First-principles data

vdW-DF-cx predicts that the (110) face of K3Sb2 (potassium antimonide) (space group C2/c) (12.9 Å slab) has a calculated band gap of 0.00 eV. r2SCAN+D3(BJ) predicts that neutral antisite antimony on the bromine sublattice (Sb_{Br}) in Sr3SbBr3 (space group Pm-3m) (calculated in a cell of 28 atoms) (remark: doubtful: the moment doesn't fit the electron count, so bands are partly filled on this k-mesh) has a net spin moment of the cell of 1.854 μB and a largest spin moment on one atom of 0.491 μB. PBEsol gives the (010) face of SrTa2O6 (strontium tantalum oxide) (space group C2/m) (7.7 Å slab) an electron affinity of 2.71 eV. AM05 gives a germanium-on-phosphorus substitution (Ge_{P}) (site 2 of 2) in ordered Ga0.5Al2.5N2P (space group Cm) (site fraction 1/8) (remark: doubtful) a net spin moment of the cell of 0.333 μB and a largest spin moment on one atom of 0.070 μB. r2SCAN gives a (110) film of IrPtGe4 (about 8 Å thick, with Pd for the outermost Ir) a work function of 4.80 eV. HSE06 gives an oxygen-on-nitrogen substitution (O_{N}) (site 1 of 3) in ZrNb2N3 (zirconium niobium nitride) (space group P-6m2) (site fraction 1/24) a density of states within about 0.4 eV of the Fermi level of 0.229 states/eV per atom. MGGAC predicts that the (100) face of LaNi2SbN (space group Cmcm) (7.5 Å slab) has a work function of 4.06 eV. r2SCAN+D3(BJ) gives P substituting for S (site 1 of 2) in In8TeS2Se5 (space group P3m1) (1 in 6) (remark: doubtful) a net spin moment of the cell of 0.125 μB and a largest spin moment on one atom of 0.048 μB.